Simulation summary

1. sodium nickel aluminum oxide Na9Ni7Al12O36 (C2/m, #12): r²SCAN atomic volume 10.3 Å³ per atom